Computed values

According to r2SCAN+rVV10 with HSE06 band edges, monoclinic MoO2(10-1) on orthorhombic Si2N2O(100) (remark: this method failed a lab check: a barrier's change between two metals on one substrate) has an n-type barrier height of 4.30 eV and a p-type barrier height of 2.35 eV.

According to r2SCAN+rVV10 with HSE06 band edges, Fm-3m Rh(110) on Pna21 MgSiN2(010) (remark: this method failed a lab check: a barrier's change between two metals on one substrate) has an n-type barrier height of 3.23 eV and a p-type barrier height of 2.35 eV.

According to r2SCAN+rVV10 with HSE06 band edges, P6/mmm HfB2(0001) on P-3m1 Ge2As2Te5(0001) (remark: this method failed a lab check: a barrier's change between two metals on one substrate) has an n-type barrier height of -0.102 eV and a p-type barrier height of 0.554 eV.

According to r2SCAN+rVV10 with HSE06 band edges, β-WP2(021) on tetragonal ZnSiAs2(100) (remark: this method failed a lab check: a barrier's change between two metals on one substrate) has an n-type barrier height of 0.921 eV and a p-type barrier height of 0.773 eV.

At the r2SCAN+rVV10 with HSE06 band edges level, P6/mmm YSi2(10-11) on P42/mbc SeO2(100) (remark: this method failed a lab check: a barrier's change between two metals on one substrate) shows an n-type barrier height of 1.98 eV and a p-type barrier height of 3.04 eV.

According to r2SCAN with HSE06 band edges, VSi2/GaSb(110) (remark: this method failed a lab check: a barrier's change between two contacts on one III–V crystal; this method failed a lab check: a barrier's change between two nitrides or other such compounds on Si or Ge) has an n-type barrier height of 0.151 eV and a p-type barrier height of 0.387 eV.

According to r2SCAN+rVV10 with HSE06 band edges, fluorite-type PtIn2(111) on trigonal TiS2(0001) (remark: this method failed a lab check: a barrier's change between two metals on one substrate) has an n-type barrier height of 0.268 eV and a p-type barrier height of 0.347 eV.

According to r2SCAN+rVV10 with HSE06 band edges, cubic V3Sb(111) on trigonal HfS2(0001) (remark: this method failed a lab check: a barrier's change between two metals on one substrate) has an n-type barrier height of 0.296 eV and a p-type barrier height of 1.55 eV.

At the r2SCAN+rVV10 with HSE06 band edges level, Fd-3m LaNi2(111) on Pnma GeSe(100) (remark: this method failed a lab check: a barrier's change between two metals on one substrate) shows an n-type barrier height of 0.467 eV and a p-type barrier height of 0.865 eV.

At the r2SCAN+rVV10 with HSE06 band edges level, hexagonal Re(0001) on α-Cr2O3(01-12), fit 2 (remark: this method failed a lab check: a barrier's change between two metals on one substrate) shows an n-type barrier height of 1.80 eV and a p-type barrier height of 2.74 eV.

According to r2SCAN+rVV10 with HSE06 band edges, 1L-TiS3 in contact with NbC(100) (remark: the sheet didn't stay whole; this method failed a lab check: a barrier's change between two contacts, against spectra) has an n-type barrier height of 0.107 eV and a p-type barrier height of 1.01 eV.

In experiments on Ag on In2O3, the Schottky barrier for electrons is 0.22 eV (single crystal, melt-grown, cleaved in ultrahigh vacuum). According to r2SCAN+rVV10 with HSE06 band edges, Ag(111) deposited on corundum-structured In2O3(11−20) has an n-type barrier height of -0.403 eV.